First-principles data

AgPdZn2 (space group P4/mmm), (110) surface plane, t_film = 4.0 Å by GGA-PBEsol -> average nearest-neighbor distance ⟨d_NN⟩ 2.622 Å, film thickness measured between the outermost atomic centers 2.069 Å, shortest interatomic contact 2.576 Å
Ca4InSb (space group P4/mmm), (101) surface plane, t_film = 8.6 Å by r2SCAN meta-GGA -> average nearest-neighbor distance ⟨d_NN⟩ 3.200 Å, film thickness measured between the outermost atomic centers 6.436 Å, shortest interatomic contact 3.131 Å
Ag3Mg, (0001)-cut slab, ca. 7 Å thick, outermost silver exchanged for zinc by GGA-PBEsol -> average nearest-neighbor distance ⟨d_NN⟩ 2.805 Å, separation of the outermost nuclei along the surface normal 4.756 Å, nearest-neighbor distance between a substituted site and the rest of the film 2.827 Å
BFe2Rh6 (space group Fm-3m), (111) surface plane, t_film = 4.5 Å by GGA-PBEsol -> average nearest-neighbor distance ⟨d_NN⟩ 2.132 Å, film thickness measured between the outermost atomic centers 2.209 Å, shortest interatomic contact 2.007 Å
S8SnTaW2 (space group Cm), 2D form, 1 ML by r²SCAN+D3(BJ) -> average nearest-neighbor distance ⟨d_NN⟩ 2.442 Å, separation of the outermost nuclei along the surface normal 3.130 Å, lattice constant a 3.299 Å, lattice constant b 11.64 Å
Ag2In3 (space group C2/m), (100) surface, 9.0 Å film by r2SCAN meta-GGA -> average nearest-neighbor distance ⟨d_NN⟩ 2.878 Å, film thickness measured between the outermost atomic centers 7.727 Å, shortest interatomic contact 2.856 Å
Ag2Ga2SSe3 (space group C2), (100) surface plane, t_film = 16.3 Å by HSE06 hybrid DFT -> average nearest-neighbor distance ⟨d_NN⟩ 2.386 Å, film thickness measured between the outermost atomic centers 16.82 Å, shortest interatomic contact 2.256 Å
AlInMg (space group P4/nmm), (100) surface plane, t_film = 9.3 Å by r2SCAN meta-GGA -> average nearest-neighbor distance ⟨d_NN⟩ 2.909 Å, film thickness measured between the outermost atomic centers 8.070 Å, shortest interatomic contact 2.691 Å
Al2BP2As (space group I-4m2), (100) surface, 9.1 Å film by r2SCAN meta-GGA -> average nearest-neighbor distance ⟨d_NN⟩ 2.190 Å, film thickness measured between the outermost atomic centers 8.179 Å, shortest interatomic contact 1.932 Å
B2CRh2Tb (space group I4/mmm), (100) surface plane, t_film = 3.8 Å by GGA-PBEsol -> average nearest-neighbor distance ⟨d_NN⟩ 1.832 Å, film thickness measured between the outermost atomic centers 1.914 Å, shortest interatomic contact 1.480 Å
C5HfNbTi3 (space group I4mm), (110) surface plane, t_film = 6.6 Å by r2SCAN meta-GGA -> average nearest-neighbor distance ⟨d_NN⟩ 2.139 Å, film thickness measured between the outermost atomic centers 4.601 Å, shortest interatomic contact 2.068 Å
IrSnU (space group P-62m), (10-10) surface plane, t_film = 18.9 Å by GGA-PBEsol -> average nearest-neighbor distance ⟨d_NN⟩ 2.771 Å, film thickness measured between the outermost atomic centers 17.24 Å, shortest interatomic contact 2.671 Å
Mn2B (dimanganese boride) (space group I4/mcm), (101) surface plane, t_film = 6.3 Å by GGA-PBEsol (remark: doubtful) -> average nearest-neighbor distance ⟨d_NN⟩ 2.052 Å, film thickness measured between the outermost atomic centers 5.021 Å, shortest interatomic contact 1.947 Å
LiMgPdSn (space group F-43m), (110) surface plane, t_film = 4.5 Å by r2SCAN meta-GGA -> average nearest-neighbor distance ⟨d_NN⟩ 2.685 Å, film thickness measured between the outermost atomic centers 3.168 Å, shortest interatomic contact 2.625 Å
ScZr2Zn3 (space group P4/mmm), (101) surface, 12.4 Å film by r2SCAN meta-GGA -> average nearest-neighbor distance ⟨d_NN⟩ 2.817 Å, film thickness measured between the outermost atomic centers 11.41 Å, shortest interatomic contact 2.747 Å
FePt4Zn (space group P4/mmm), (101) surface, 10.6 Å film by GGA-PBEsol -> average nearest-neighbor distance ⟨d_NN⟩ 2.585 Å, film thickness measured between the outermost atomic centers 9.500 Å, shortest interatomic contact 2.548 Å
Au2CaMg4 (space group P42/mnm), (001) surface plane, t_film = 4.4 Å by r2SCAN meta-GGA -> average nearest-neighbor distance ⟨d_NN⟩ 2.707 Å, film thickness measured between the outermost atomic centers 2.564 Å, shortest interatomic contact 2.644 Å
CaFNSr (space group R3m), (11-20) surface plane, t_film = 9.0 Å by HSE06 hybrid DFT -> average nearest-neighbor distance ⟨d_NN⟩ 2.359 Å, film thickness measured between the outermost atomic centers 7.489 Å, shortest interatomic contact 2.280 Å
AgInPdZn (space group F-43m), (110) surface plane, t_film = 9.0 Å by r2SCAN meta-GGA -> average nearest-neighbor distance ⟨d_NN⟩ 2.705 Å, film thickness measured between the outermost atomic centers 7.742 Å, shortest interatomic contact 2.586 Å
CdHgOSe (space group Pca21), (100) surface, 16.7 Å film by r2SCAN meta-GGA -> average nearest-neighbor distance ⟨d_NN⟩ 2.286 Å, film thickness measured between the outermost atomic centers 15.45 Å, shortest interatomic contact 2.090 Å
AgAlAu4Mg2 (space group R-3m), (11-20) surface plane, t_film = 4.5 Å by r2SCAN meta-GGA -> average nearest-neighbor distance ⟨d_NN⟩ 2.677 Å, film thickness measured between the outermost atomic centers 2.501 Å, shortest interatomic contact 2.594 Å
CaO6SrTi2 (space group I-42m), (100) surface plane, t_film = 8.1 Å by r2SCAN meta-GGA -> average nearest-neighbor distance ⟨d_NN⟩ 1.990 Å, film thickness measured between the outermost atomic centers 7.385 Å, shortest interatomic contact 1.764 Å
La2GaAl2Ge (space group P-6m2), (11-20) surface, 8.6 Å film by r2SCAN meta-GGA -> average nearest-neighbor distance ⟨d_NN⟩ 2.756 Å, film thickness measured between the outermost atomic centers 6.965 Å, shortest interatomic contact 2.465 Å
ScBiSe (space group P4/nmm), (110) surface, 8.1 Å film by r2SCAN meta-GGA -> average nearest-neighbor distance ⟨d_NN⟩ 2.774 Å, film thickness measured between the outermost atomic centers 5.921 Å, shortest interatomic contact 2.566 Å